DFT results

PBEsol predicts that TlInTi2S6 (thallium indium titanium sulfide) (Pmm2) has a volume per atom of 22.6 A^3/atom.
PET-OMAD-S (machine-learned potential) gives InAlS3 (indium aluminum sulfide) (R3c) (+4.5% shear strain between [11-20] and [0001]) a strain energy of 3.906 meV per atom and a shearing stress (τ) of 1.412 GPa.
r2SCAN predicts that PbCdSnTe4 (R3m) (-4.5% uniaxial strain along [0001]) has a density of states within about 0.2 eV of the Fermi energy of 0.506 states/eV per atom.
AM05 gives NiAs-type chromium monoantimonide (P63/mmc) (started as Pnma) (remark: doubtful: it includes the strain energy of another functional's geometry) a relative total energy (P63/mmc phase taken as zero) of 0.46 meV per atom.